Calculations on the band of the umbrella of SnH3 bonded to Si (one mode per cell) at the reacting site after the step SnH4(g) → SnH3* + H* (at an adatom and the nearest rest atom (bare Si and bare Si)) on clean Si(111)-2×2 with adatoms (simulation cell of 1.5 nm²) with DFT-PBEsol (remark: not checked against measurements; the product may have lower forms) yield an I_IR per cell (E ⊥ surface) of 92 km/mol.